Q: What does r²SCAN give for vanadium replacing zirconium in ZrTa2C3 (zirconium tantalum carbide) in #164 (1 out of 4)?
A: The cell parameter a is 3.182 Å, the unit cell dimension c is 7.803 Å, the average distance from the dopant site to its 6 nearest neighbors is 2.244 Å and the relative change in volume per atom is -2.381 %.

Q: What does GGA-PBEsol give for Ga2Al3B3N8 in Pm?
A: The cell parameter a is 5.139 Å, the unit-cell parameter b is 2.907 Å, the unit cell dimension c is 9.466 Å, the crystallographic density Dx is 4.284 g/cm3, the mean nearest-neighbor separation is 1.702 Å and the ∠(a, c) of the conventional cell is 90.03 °.

Q: What does GGA-PBE give for Ti3Hf2C2N3 in #160?
A: The cell parameter a is 3.135 Å and the unit cell dimension c is 38.04 Å.

Q: What does r²SCAN give for Ti2SiGe in C2/m?
A: The cell parameter a is 8.487 Å, the unit-cell parameter b is 3.653 Å, the unit cell dimension c is 4.417 Å, the crystallographic density Dx is 5.362 g/cm3, the mean nearest-neighbor separation is 2.617 Å and the ∠(a, c) of the conventional cell is 117.3 °.